At the r2SCAN level, a neutral native Y interstitial in YMn4Si2 (Cmmm) (28-atom host supercell) shows a DOS near EF (about ±0.4 eV) of 0.616 states/eV per atom.
At the r2SCAN level, Hf substituting for Sn in NbV2Sn2S10 (P-3m1) (1 in 6) shows a DOS near EF (about ±0.4 eV) of 0.395 states/eV per atom, a spin polarization ratio near the Fermi energy of 67.87 %, a net μ_spin per cell of 7.283 μ_B and a max. atomic spin moment ms of 1.267 μ_B.
At the HSE03 level, a vanadium-for-Ni substitution (site 1 of 2) in T′-La4Ni3O8 (1/6 substitution) shows a DOS near EF (about ±0.4 eV) of 0.059 states/eV per atom, a spin polarization ratio near the Fermi energy of 84.36 %, a net μ_spin per cell of 7 μ_B and a max. atomic spin moment ms of 1.873 μ_B.
According to r2SCAN, a neutral Al vacancy in HfPtAl (P31m) (27-atom host supercell) has a DOS near EF (about ±0.4 eV) of 0.432 states/eV per atom.
At the r2SCAN level, a neutral W-on-Mo antisite (site 2 of 2) in TaWMo2N4 (C2) (24-atom host supercell) shows a DOS near EF (about ±0.4 eV) of 0.493 states/eV per atom.
At the rVV10 level, a Zn-for-Nb substitution in 1T-NbS2 (1/9 substitution) shows a DOS near EF (about ±0.4 eV) of 0.472 states/eV per atom.
At the mBEEF level, Ti4GaC2Se (P-6m2) shows a DOS near EF (about ±0.4 eV) of 0.324 states/eV per atom.
According to HSE06, a Pd-for-Ag substitution in Ag2NiGaF8 (Cmmm) (1/4 substitution) has a DOS near EF (about ±0.4 eV) of 0.025 states/eV per atom, a spin polarization ratio near the Fermi energy of 28.04 %, a net μ_spin per cell of 1 μ_B and a max. atomic spin moment ms of 1.786 μ_B.
According to HSE06, a Mn-for-Ti substitution (4-fold site) in Ti8C4N (R-3m) (1/16 substitution) has a DOS near EF (about ±0.4 eV) of 0.314 states/eV per atom, a spin polarization ratio near the Fermi energy of 2.79 %, a net μ_spin per cell of 3.58 μ_B and a max. atomic spin moment ms of 3.006 μ_B.
According to optB86b-vdW, a Ta-for-In substitution (6-fold site) in In3Se4 (R-3m) (16.7% Ta doping) has a DOS near EF (about ±0.4 eV) of 0.431 states/eV per atom.
At the HSE06 level, IrCuAl2 (Cmme) shows a DOS near EF (about ±0.4 eV) of 0.057 states/eV per atom.
According to TPSS, a neutral native Co interstitial in CoIrSi4 (P4/mmm) (24-atom host supercell) has a DOS near EF (about ±0.4 eV) of 0.305 states/eV per atom.
At the r2SCAN level, ZrMn2Pd9 (P4/mmm) shows a DOS near EF (about ±0.4 eV) of 0.650 states/eV per atom, a spin polarization ratio near the Fermi energy of -3.99 % and a max. atomic spin moment ms of 4.092 μ_B.
According to PBEsol, a Pt-for-Pd substitution in L12 TiPd3 (Pm-3m) (4.17% Pt doping) has a DOS near EF (about ±0.4 eV) of 0.824 states/eV per atom.
At the HSE06 level, a Pt-for-Au substitution (next to 6 Au and 6 Cu) in Au7Cu2 (P-31m) (1/21 substitution) (remark: doubtful) shows a DOS near EF (about ±0.4 eV) of 0.191 states/eV per atom.
According to TM, IrCu (Pmmn) has a DOS near EF (about ±0.4 eV) of 0.878 states/eV per atom.
At the HSE06 level, Hf6NiTe2 (P31m) shows a DOS near EF (about ±0.4 eV) of 0.465 states/eV per atom.
At the LAK level, Sr substituting for Ba in Ba4Sb3 (I-43d) (1 in 16) shows a DOS near EF (about ±0.4 eV) of 0.949 states/eV per atom.
According to r2SCAN+SOC, BaMg2AgSi (I4mm) has a DOS near EF (about ±0.4 eV) of 0.419 states/eV per atom.
At the OFR2 level, CaMg3Zn8 (Cm) shows a DOS near EF (about ±0.4 eV) of 0.302 states/eV per atom.
According to rev-vdW-DF2, a neutral Ba vacancy in Ba6Ga5O (R-3c) (24-atom host supercell) (remark: doubtful: the average over energy may be far from the value at the Fermi level itself, and can even change the other way) has a DOS near EF (about ±0.4 eV) of 0.477 states/eV per atom.
According to GAM, a Cd-for-Zn substitution in Ca2Ag5Zn2 (P4/mmm) (1/8 substitution) has a DOS near EF (about ±0.4 eV) of 0.401 states/eV per atom.
According to r2SCAN, La6As2SbBi3 (P-1) has a DOS near EF (about ±0.4 eV) of 0.136 states/eV per atom.
At the LDA level, a neutral Zr vacancy (15-fold site) in Zr3AlO (Cmcm) (30-atom host supercell) shows a DOS near EF (about ±0.4 eV) of 0.686 states/eV per atom.